{"formula": "a-HfO2 with a surface OH coverage of 6.7 per nm²", "case": "(cyclopentadienyl)tris(dimethylamido)hafnium adsorbed on a full inhibitor layer of butanethiol (bound by BuSH + OH* → C4H9S* + H2O; 3.3 per nm²), surface cell area 1.19 nm²", "xc": "r²SCAN+rVV10", "remark": "not checked against measurements; one patch of a glass that a learned potential made", "molecular adsorption energy (negative if bound) [eV]": -0.84}
{"formula": "a-SiO2 with a surface OH coverage of 4.1 per nm²", "case": "MoOCl4 adsorbed on a full inhibitor layer of trimethoxy(propyl)silane (bound by Si(nPr)(OMe)3 + H* → SiC5H13O2* + CH4O; 2.8 per nm²), surface cell area 1.45 nm²", "xc": "HSE06-D3(BJ)//r²SCAN+rVV10", "remark": "not checked against measurements; one patch of a glass that a learned potential made; the slab has a lower form", "molecular adsorption energy (negative if bound) [eV]": -0.62}
{"formula": "bare Cu(111) surface", "case": "pentanenitrile adsorbed, surface cell area 0.88 nm²", "xc": "RPBE//r²SCAN+rVV10", "remark": "not checked against measurements", "molecular adsorption energy (negative if bound) [eV]": 0.24}
{"formula": "bare Ru(0001) surface", "case": "HfCl4 adsorbed on a full inhibitor layer of butanoic acid (bound by nPrCOOH → C4H7O2* + ½ H2; 6.3 per nm²), surface cell area 1.57 nm²", "xc": "rev-vdW-DF2//r²SCAN+rVV10", "remark": "not checked against measurements", "molecular adsorption energy (negative if bound) [eV]": -0.30}
{"formula": "bare W(110) surface", "case": "WCl5 adsorbed on a full inhibitor layer of aniline (bound by aniline → C6H6N* + ½ H2; 2.0 per nm²), less one molecule per cell,, surface cell area 1.48 nm²", "xc": "optB88-vdW//r²SCAN+rVV10", "remark": "not checked against measurements", "molecular adsorption energy (negative if bound) [eV]": -5.98}
{"formula": "amorphous Al2O3 with 7.2 OH per nm²", "case": "MoCl5 adsorbed on a full inhibitor layer of butanoic acid (bound by nPrCOOH + OH* → C4H7O2* + H2O; 4.5 per nm²), less one molecule per cell,, 1.11 nm² cell", "xc": "r²SCAN+rVV10", "remark": "not checked against measurements; one patch of a glass that a learned potential made; the reference layer relaxed to a lower form; the slab has a lower form", "molecular adsorption energy (negative if bound) [eV]": -1.45}
{"formula": "bare Mo(110)", "case": "triisobutylaluminium adsorbed, 1.54 nm² cell", "xc": "rev-vdW-DF2//r²SCAN+rVV10", "remark": "this method missed its lab check on desorption", "molecular adsorption energy (negative if bound) [eV]": -2.59}
{"formula": "clean TiN (100) facet", "case": "bis(ethylbenzene)molybdenum adsorbed on a full inhibitor layer of acetic acid (bound by AcOH → C2H3O2* + ½ H2; 5.6 per nm²), surface cell area 1.78 nm²", "xc": "rev-vdW-DF2//r²SCAN+rVV10", "remark": "not checked against measurements", "molecular adsorption energy (negative if bound) [eV]": -0.40}
{"formula": "Si(100)-(2×1) with Cl-Si-Si-Cl surface dimers (one Cl per dimer atom)", "case": "SiCl4 adsorbed, surface cell area 1.18 nm²", "xc": "ωB97M-V//r²SCAN+rVV10", "remark": "not checked against measurements", "molecular adsorption energy (negative if bound) [eV]": -0.32}
{"formula": "amorphous Si3N4 with 4.3×10¹⁴ cm⁻² NH2 and 4.3×10¹⁴ cm⁻² NH", "case": "pivalic acid adsorbed, surface cell area 1.16 nm²", "xc": "HSE06-D3(BJ)//r²SCAN+rVV10", "remark": "not checked against measurements; one patch of a glass that a learned potential made; the slab has a lower form", "molecular adsorption energy (negative if bound) [eV]": -1.09}
{"formula": "a-TiO2 with a surface OH coverage of 4.1 per nm²", "case": "MoCl5 adsorbed on a full inhibitor layer of acetic acid (bound by AcOH + OH* → C2H3O2* + H2O; 4.1 per nm²), surface cell area 1.46 nm²", "xc": "optB88-vdW//r²SCAN+rVV10", "remark": "not checked against measurements; one patch of a glass that a learned potential made", "molecular adsorption energy (negative if bound) [eV]": -1.11}
{"formula": "amorphous Ta2O5 with 4.7 OH per nm²", "case": "HfCl4 adsorbed on a full inhibitor layer of butanethiol (bound by BuSH + OH* → C4H9S* + H2O; 3.1 per nm²), 1.27 nm² cell", "xc": "HSE06-D3(BJ)//r²SCAN+rVV10", "remark": "not checked against measurements; one patch of a glass that a learned potential made; the slab has a lower form", "molecular adsorption energy (negative if bound) [eV]": -1.67}